compound	space group	functional	remark	excess enthalpy over a mechanical mixture of Fm-3m Na2S and Fm-3m Na2Se [meV atom⁻¹]
ordered Na2Se0.5S0.5	P4/mmm	WC	-	3.753
ordered Na2Se0.75S0.25	Pm-3m	PBEsol+D3(BJ)	doubtful: it includes the strain energy of another functional's geometry	2.827
ordered Na2Se0.25S0.75	Pm-3m	optB88-vdW	doubtful: it includes the strain energy of another functional's geometry	0.897